Simulation summary

ordered Hf0.5Zr0.5O2 (P-1, no. 2), substitutional Sr on the Zr site, ordered alloy / DD-RSH-CAM (remark: a further charge may be stable) / highest stable charge: 1 e / lowest stable charge: -2 e
ordered Mg0.125Zn0.875Se (F-43m, no. 216), substitutional Y on the Mg site, ordered alloy / DD-RSH-CAM (remark: this method missed its lab check) / highest stable charge: 1 e / lowest stable charge: 0.00 e
ordered In0.25Al0.75P (P-43m, no. 215), substitutional Be on the In site, ordered alloy / HSE06 hybrid DFT (remark: not checked against measurements) / highest stable charge: 0.00 e / lowest stable charge: -1 e
ordered Sc0.125Al0.875N (Cm, no. 8), substitutional Na on the Sc site, ordered alloy / DD-RSH-CAM (remark: a further charge may be stable) / highest stable charge: 4 e / lowest stable charge: -2 e
ordered Ga0.875Al0.125As (F-43m, no. 216), substitutional Au on the Al site, ordered alloy / HSE06 hybrid DFT (remark: a further charge may be stable) / highest stable charge: 0.00 e / lowest stable charge: -2 e